Simulation summary

PET-MAD-S 1.6 (machine-learned potential) run on GaIn5Sb6 (C222) finished: lowest optical phonon at the zone centre (negative if imaginary) = 44.24 cm⁻¹
DFT (LDA) run on AgMo3 (Pm-3n), on the lattice of Mo3Ir finished: density of states within about 0.2 eV of the Fermi level = 0.775 states/eV per atom
r2SCAN+D3(BJ) run on AlGaS3 (Cmc2_1), -0.75% biaxial strain in the (010) plane finished: energy relative to the unstrained cell = 1.469 meV/atom, mean in-plane stress, positive in tension = -1.518 GPa
DFT (r2SCAN) run on CuCo2Ca2O5 (Amm2), +2% biaxial strain in the (001) plane (remark: doubtful: the run may have ended in a false, metastable or unconverged electronic or spin state) finished: lattice constant c = 18.80 Å, density = 4.734 g/cm³, mean distance to the nearest neighbour = 2.007 Å, shortest distance from Cu to its first shell of neighbours = 1.907 Å, longest distance from Cu to its first shell of neighbours = 1.950 Å, strain normal to the (001) plane = -2.183 %
PET-MAD-S 1.6 (machine-learned potential) run on SnAg2P2 (P-3m1) finished: formation energy = 0.2 eV per atom
DFT (r2SCAN) run on Mg2Ta2Sc (I4/mmm) finished: volume = 20 Å³ per atom
MACE-MPA-0 (machine-learned potential) run on Mg4NiGdGe2 (R-3m) finished: lowest optical phonon at the zone centre (negative if imaginary) = 62.74 cm⁻¹
rev-vdW-DF2 run on VMo3S8 (P-6m2), at 1.5 GPa finished: magnetic moment = 0.1 μB per atom
BLYP run on NaLaSrSTe2 (Cmcm) (remark: doubtful: it includes the strain energy of another functional's geometry) finished: formation energy = -1.7 eV per atom
vdW-DF-cx+U run on VNiSc2O6 (R3) finished: density of states within about 0.2 eV of the Fermi level = 0.405 states/eV per atom, spin polarisation near the Fermi level = 100 %, largest spin moment on one atom = 1.780 μB
SevenNet-0 (machine-learned potential) run on GeCu3O4 (Pc) finished: lowest optical phonon at the zone centre (negative if imaginary) = 39.96 cm⁻¹
hybrid DFT (HSE06) run on HgKF3 (Pm-3m) finished: bulk modulus = 57 GPa
DFT (r2SCAN) run on SnZrSSe3, two-dimensional structure finished: mean distance to the nearest neighbour = 2.608 Å, height between the outermost atoms = 3.113 Å, lattice constant a = 3.768 Å, lattice constant b = 6.697 Å, mean distance from the Zr site to its 6 nearest neighbours = 2.677 Å
MACE-MPA-0 (machine-learned potential) run on Zn2Co5Fe (I4/mmm) finished: lowest optical phonon at the zone centre (negative if imaginary) = 126.3 cm⁻¹
DFT-PBEsol run on Ta2MoPd9 (P4/mmm), +3.6% biaxial strain in the (001) plane finished: calculated band gap = 0.0 eV
HISS run on CaBe2Ge2-type Co2UP2 (remark: doubtful) finished: volume = 14 Å³ per atom
MACE-MPA-0 (machine-learned potential) run on Ti2Fe7 (Fmmm) (remark: without LO-TO splitting) finished: highest zone-center phonon = 340 cm⁻¹
TASK run on GaYN2 (P-3m1) finished: electron effective mass = 0.32 electron masses
DFT-PBEsol run on wurtzite CdTe, +1.2% shear strain between [11-20] and [1-100] finished: electron effective mass = 0.06 electron masses; vs measured: unstrained CdTe (zincblende, F-43m): electron mass 0.11 m_e (300 K)
PET-MAD-S 1.6 (machine-learned potential) run on SnTi2N (P6_3/mmc) finished: volume = 14 Å³ per atom
hybrid DFT (HSE06) run on AgTi2Zr2 (Cmmm) finished: volume = 20 Å³ per atom
r2SCAN+rVV10 run on Hf2TiV2Se10 (P-3m1) finished: magnetic moment = 0.1 μB per atom
SevenNet-0 (machine-learned potential) run on SnMn3Ge2 (P6/mmm) finished: elastic constant C44 = 46.42 GPa, Poisson's ratio (Hill average) = 0.321, longitudinal speed of sound in a polycrystal = 4.851 km/s, transverse speed of sound in a polycrystal = 2.490 km/s, elastic Debye temperature = 326.7 K
DFT-PBEsol run on Lu3Fe2Co6Ni (R-3m) finished: volume = 14 Å³ per atom
DFT (r2SCAN) run on Sr2Au6In (Fm-3m) (remark: doubtful) finished: density of states within about 0.2 eV of the Fermi level = 0.224 states/eV per atom
LDA+U run on double perovskite CoFeLa2O6 (R-3), -2.25% uniaxial strain along [0001] finished: magnetic moment = 0.5 μB per atom
N12 run on MoPO5 (C2/c) finished: largest spin moment on one atom = 0.840 μB
DFT (r2SCAN) run on Co2PdPt4 (I4mm), on the lattice of Co2PdNi4 finished: calculated band gap = 0.0 eV
HISS run on Pd2SrSi2 (P4/nmm) finished: calculated band gap = 0.0 eV
mBEEF run on AuCeOS (Cmme) finished: magnetic moment = 0.2 μB per atom
rSCAN run on WTi2Al3 (Amm2), +1.2% uniaxial strain along [001] finished: density of states within about 0.2 eV of the Fermi level = 0.636 states/eV per atom
PET-MAD-S 1.6+D3(BJ) (machine-learned potential) run on Au2MgF12 (P-4m2) finished: formation energy = -1.4 eV per atom